{"formula": "aqueous-phase oxidation of the Si-Si bond of SiH(OSiH3)2-SiH3 (Si native-oxide cluster model) by H2O2 + HF", "case": "3 further explicit waters, etchant at 1 mol/L, its parts already together, one-step oxidation", "xc": "r2SCAN-D4/SMD//B3LYP-D4", "remark": "this method missed its lab check; the change with temperature is unreliable", "log10 of the per-bond transition state theory rate in s⁻¹ at 80 °C with 1 M preformed etchant complex": 2.7}
{"formula": "aqueous cleavage of the Si-Si bond of SiF3-SiH2PH2 (a cluster model of phosphorus-doped silicon) by HF2⁻", "case": "3 further explicit waters, etchant at 1 mol/L, associative path", "xc": "ωB97M-V/C-PCM//B3LYP-D4", "remark": "this method missed its lab check; the change with temperature is unreliable", "lg(k/s⁻¹) per bond from Eyring theory at 80 °C and c(etchant) = 1 mol/L": 3.8}
{"formula": "the aqueous cleavage of the Hf-O bond of Hf(OH)3-OTi(OH)3 (a cluster model of doped or mixed HfO2) by H2O2 (keeping its O-O bond)", "case": "3 further explicit waters, etchant at 1 mol/L, a path on which the metal first binds the new group", "xc": "PBE0-D3(BJ)/SMD//B3LYP-D4", "remark": "this method missed its lab check; the change with temperature is unreliable; the metal has fewer neighbors than in many solids, so may react far more easily than its film; the metal may hold too few waters; ωB97M-V's barriers on metals are below measured ones; forms with a further bridge, which can be much lower, were left out", "lg(k/s⁻¹) per bond from Eyring theory at 80 °C and c(etchant) = 1 mol/L": 4.5}
{"formula": "the aqueous cleavage of the Si-O bond of SiF3-OSi(OH)3 (a cluster model of SiO2) by HF", "case": "1 further explicit water, etchant at 1 mol/L, associative path", "xc": "DLPNO-CCSD(T)/CBS//B3LYP-D4 plus ωB97M-V/SMD solvation", "remark": "this method missed its lab check; the change with temperature is unreliable; rough, as its top isn't a saddle", "lg(k/s⁻¹) per bond from Eyring theory at 80 °C and c(etchant) = 1 mol/L": 5.2}
{"formula": "the aqueous cleavage of the Si-Si bond of Si(OH)2-Si on an edge of a ten-atom cage cut from silicon and capped with H, as on a (100) face (a cluster model of silicon) by OH⁻ with N(CH3)4⁺", "case": "3 further explicit waters, etchant at 1 mol/L, its parts already together, associative path", "xc": "ωB97M-V/C-PCM//B3LYP-D4", "remark": "this method missed its lab check; the change with temperature is unreliable", "log10 of the per-bond transition state theory rate in s⁻¹ at 80 °C with 1 M preformed etchant complex": 4.1}
{"formula": "aqueous H3O⁺ attack on the Si-O bond of the Si(CH2CH2CF3)(CH3)2-OSiH3 cluster (silylated oxide or low-k film model) by acid hydrolysis", "case": "3 further explicit waters, etchant at 1 mol/L, associative path", "xc": "ωB97M-V/C-PCM//B3LYP-D4", "remark": "this method missed its lab check; the change with temperature is unreliable; probably too high, as the hydronium must stay beside the bond", "lg(k/s⁻¹) per bond from Eyring theory at 80 °C and c(etchant) = 1 mol/L": -3.9, "lg(k/s⁻¹) per bond from Eyring theory at 160 °C and c(etchant) = 1 mol/L": -2.6}
{"formula": "Si-H bond oxidation by aqueous ClO⁻ (SiGe cluster model SiH(GeH3)2-H)", "case": "3 further explicit waters, etchant at 1 mol/L, multistep oxidation", "xc": "ωB97M-V/C-PCM//B3LYP-D4", "remark": "this method missed its lab check; the change with temperature is unreliable; only the oxidant's O transfer was searched, and its Cl transfer may be much faster", "lg(k/s⁻¹) per bond from Eyring theory at 80 °C and c(etchant) = 1 mol/L": -2.0}
{"formula": "the aqueous cleavage of the Si-N bond of Si(NH2)2(OH)-N(SiH3)2 (a cluster model of silicon nitride) by two HF", "case": "3 further explicit waters, etchant at 1 mol/L, its parts already together, associative path", "xc": "LC-ωPBE-D3(BJ)/SMD//B3LYP-D4", "remark": "this method missed its lab check; the change with temperature is unreliable; probably overstates the barrier, as another protonated group would leave first; ωB97M-V's Si-N barriers are far below those from measured etch rates", "log10 of the per-bond transition state theory rate in s⁻¹ at 80 °C with 1 M preformed etchant complex": 1.4}